Simulation summary

VCs4Se4 (P-42_1c) | r2SCAN meta-GGA | formation energy per atom -1.3 eV per atom
In3AuPt2Zr3Li2 (I-4m2) | HSEsol (remark: without LO-TO splitting) | highest optical phonon frequency at Γ 390 cm⁻¹
Hf2N2Te (Immm) | r2SCAN meta-GGA | formation energy per atom -1.6 eV per atom
LaIr2Sn2 (P4/nmm) | r2SCAN meta-GGA | density 11.51 g/cm³ | energy above the convex hull of competing phases -22 meV per atom | cohesive energy (E_coh) 5.59 eV per atom | DOS at the Fermi level 0.527 per eV per atom
Al3Ga2Ge10P5 (Pmm2) | r2SCAN meta-GGA | formation energy per atom -0.3 eV per atom
Sn5Pt4Zr4ScLi (R3m) | r2SCAN meta-GGA | formation energy per atom -1.0 eV per atom
Au4Sc3Li (Im-3m) | DFT (PBEsol) | magnetization M 0.0 μ_B/atom
In3Y3Ca2Te8 (R-3m) | r2SCAN meta-GGA | G 21 GPa | elastic modulus (E) 53 GPa